Calculated properties

* zinc-blende SiGe (space group F$\bar{4}$3m, No. 216), tungsten-for-silicon substitution, an ordered alloy, charge 0, spin 1, about Td symmetry, nucleus: W with 4 Ge at 2.48 to 2.49 Å, part of the defect and with the most spin: PBEsol on HSE06 geometries (remark: transition-metal guests' couplings missed their lab check; the orbital term is left out, and may be large; the isotropic part lacks core polarization) anisotropic ¹⁸³W hyperfine coupling constant b (A∥ = a + 2b) 0.00 MHz
* periodic bulk crystal of MgCl$_2$ (space group R-3m), etch reaction MgCl2(s) + 2 SMe2(g) → MgCl2(SMe2)2(g): rev-vdW-DF2//r2SCAN+rVV10 (remark: only r2SCAN+rVV10 has a lab check's verdict) energy change of the overall reaction per etched atom 0.65 eV
* reaction Ru(PhEt)(chd)* → Ru(cyclo[CH2CHCHCHCHCH])(PhEt)* + H* on Ru(10-15) precovered with 5.9 NH per nm², 1.69 nm² cell, PhEt: ethylbenzene, chd: 1,3-cyclohexadiene: harmonic transition-state theory on rev-vdW-DF2 (remark: this method missed its lab check on clean surfaces' barriers; a bond is so stretched that an adsorbate may be little more than its pieces; the layer rearranges into a higher form than its reference, and a lower one may exist; an adsorbate's ring lies on the surface, and has nearly left its metal; it may split as it lands; the barrier may be far too high, as the path may not begin at the reactant's lowest pose; the search may have missed a lower arrangement of the layer; the barrier may be too low, as DFT didn't follow the whole path; may be too fast, as any rise to the separated fragments isn't counted) decadic logarithm of the forward rate coefficient in s⁻¹ at 200 °C 6.8, decadic logarithm of the forward rate coefficient in s⁻¹ at 300 °C 7.8, decadic logarithm of the forward rate coefficient in s⁻¹ at 400 °C 8.6
* m-hafnium oxide, defect pair of hydrogen in an interstitial position and a scandium-for-hafnium substitution, charge -1, spin 1/2, about C1 symmetry, nucleus: Hf with 7 O at 2.08 to 2.24 Å, 3.34 Å from the atom with the most spin: PBEsol on HSE06 geometries (remark: this charge is never the stable one) spin density integrated over the atom's Voronoi cell 0.108 electrons
* monoclinic gallium oxide, defect pair of hydrogen in an interstitial position and a beryllium-for-gallium substitution, ground-state configuration in each charge state: DFT-HSE06 (remark: the supercell may bias an open shell's anisotropy; not checked against measurements) formation enthalpy change ΔH$_f$ of the defect (q = +1, E$_F$ = E$_{VBM}$) at -1.5% hydrostatic volumetric strain -73 meV, formation enthalpy change ΔH$_f$ of the defect (q = +1, E$_F$ = E$_{VBM}$) at +1.5% hydrostatic volumetric strain 67 meV, change in defect formation energy at -2% biaxial strain in the (001) plane for charge state +1, with the Fermi level at the VBM -37 meV, change in defect formation energy at +2% biaxial strain in the (001) plane for charge state +1, with the Fermi level at the VBM 110 meV, ΔE$_f$ (q = +1, E$_F$ = E$_{VBM}$) at -1% strain under uniaxial stress along [100] 41 meV, ΔE$_f$ (q = +1, E$_F$ = E$_{VBM}$) at +1% strain under uniaxial stress along [100] -41 meV
* zinc cluster containing 6 atoms on alpha-cristobalite SiO$_2$(101), single silanol density 4.9 per nm², most stable flat-lying geometry: r2SCAN+rVV10 (remark: the flat form isn't level) shortest intracluster Zn–Zn distance 2.52 angstrom, d$_{min}$(O_surf) 2.70 angstrom, cluster charge by Bader (QTAIM) partitioning 0.18 e, net spin magnetization of the cluster by Hirshfeld partitioning 0.0 Bohr magnetons, E$_{adh}$ (vs. isolated cluster at its as-adsorbed geometry, positive if bound) 0.99 eV
* 4H-SiC(0001), with one OH on each top Si atom, band of the O-H stretch of hydrogen-bonded OH bonded to Hf and Si (one mode per cell) at the reacting site after the step O-H* + HfCl4 → O-HfCl3* + HCl, 1.0 nm² cell: rev-vdW-DF2 (remark: an idealized termination; the product may have lower forms) band position (harmonic approximation) 3363 cm⁻¹
* aqueous equilibrium [HfF3(OH)(H2O)2] + HF + H2O ⇌ [HfF4(H2O)4]: DLPNO-CCSD(T)/CBS//B3LYP-D4 plus ωB97M-V/SMD solvation with no outer waters (remark: not checked against measurements, and ωB97M-V/SMD's mean absolute error on binding constants is 9.3 log units) log K at 25 °C 3.8
* (110)-oriented germanium with hydrogen surface termination outside the reaction site, gain peak (mostly the Ge-H stretch of GeH bonded to three Ge; the higher in wavenumber of 2 such) in the infrared difference spectrum (after less before, reacting groups only, field normal to the surface, 20 cm-1 line width) of the step H2S(g) → SH* + H* (at two bonded surface atoms (bare Ge and bare Ge)), 1.4 nm² surface cell: r2SCAN+rVV10 (remark: not checked against measurements; the product may have lower forms) increase in I$_{IR}$ per cell, reported as one line of the same peak amplitude 10 km/mol
* polar orthorhombic (Pca21) Hf0.5Zr0.5O2 with La on 6.25% of the cation sites and W on 3.12% of the cation sites, stress-free, one quasi-random Zr15Hf14La2WO64 cell: r2SCAN+rVV10 effective coordination number of La 6.8, average bond distance of La to its bonded neighbors 2.372 angstrom, effective coordination number of Hf 6.6, average bond distance of Hf to its bonded neighbors 2.132 angstrom, effective coordination number of Zr 6.7, average bond distance of Zr to its bonded neighbors 2.147 angstrom
* Ge4SeS3 (space group P-1), Rh on Ge's site, an ordered alloy, on the 2i site with 2 S + 1 Se neighbours at a mean 2.48 Å: DD-RSH-CAM (remark: a lower state may be missing; less sure for a partly filled d or f shell; a charge may not be stable) (-3/-1) thermodynamic transition level above the valence band edge 1.34 eV, (-3/-1) thermodynamic transition level below the conduction band edge 0.23 eV
* diamond cubic silicon, defect pair of nickel in an interstitial position and substitutional gallium, charge 0, spin 1/2, about Cs symmetry, nucleus: Si with 4 Si at 2.34 to 2.36 Å, 4.47 Å from the atom with the most spin, mean of 2 alike: DFT-HSE06 (remark: the isotropic part lacks core polarization) Si-29 contact hyperfine constant -7.50 MHz, b(²⁹Si) (A∥ = a + 2b) -1.92 MHz
* MoSi2 (space group I4/mmm), Hf on Si's site: RPBE on r2SCAN geometries (remark: not checked against measurements; may not be converged with the cell's size) heat of solution of hafnium (references: bulk Hf and bulk Si) 1.70 eV
* clean Au(111) single-crystal surface, ordered monolayer of the amine C10H6F17N (R-NH2 → RNH2*, R = 1H,1H,2H,2H-perfluorodecyl), 3.43 × 10¹⁴ molecules/cm², 1 per cell: BEEF-vdW on rev-vdW-DF2 geometries (remark: this kind of calculation missed its lab check; such changes were mostly too negative; without the herringbone reconstruction) coating-induced work function change -0.85 eV
* monoclinic zirconia, defect pair of a tantalum-for-zirconium substitution and an aluminum-for-zirconium substitution, charge +1, spin 1/2, about C1 symmetry, nucleus: O with 3 Zr at 2.04 to 2.18 Å, 2.98 Å from the atom with the most spin: DFT-HSE06 (remark: a lower, rearranged state exists) isotropic ¹⁷O HFCC -2.97 MHz, ¹⁷O dipolar hyperfine coupling T (A∥ = a$_{iso}$ + 2T) -3.37 MHz, nuclear quadrupole coupling constant of ¹⁷O -0.91 MHz, nuclear quadrupole coupling asymmetry η 0.53, spin density integrated over the atom's Voronoi cell 0.018 electrons, net s-electron spin within the atom's projector augmented-wave sphere 0.001 electrons
* amorphous SiOCN network in which 11% of the atoms are hydrogen (simulation cell Si$_{40}$O$_{40}$N$_{18}$C$_{10}$H$_{14}$), reaction Si-O + HCl → Si-Cl + H-O of one molecule with one Si-O bond, one bond chosen as representative, 1.6 Å long, coordination 4 O at the attacked Si and 2 Si at the leaving O, angle at that O 142°: r2SCAN on r2SCAN+rVV10 geometries (remark: the same calculation in r2SCAN+rVV10 missed its lab check on reaction energies; the glass is a bond-switching model; the attacked bond doesn't fully break) energy of reaction from the separated gas molecule and glass, negative when energetically favored 1.83 eV